Q: What does r²SCAN give for cubic GaCr5Se8 (space group F-43m, #216)?
A: The net magnetic moment is 1.21 μB/atom.

Q: What does r2SCAN+U give for USiO4 (space group I41/amd)?
A: The net magnetic moment is 0.00 μB/atom.

Task: estimate the r2SCAN+rVV10 result for tetragonal CoCrS2 (space group P-4m2, #115).
Answer: net magnetic moment 0.00 μB/atom

Task: estimate the r2SCAN+rVV10 result for 3R-TaS2 (space group R3m, #160).
Answer: net magnetic moment 0.00 μB/atom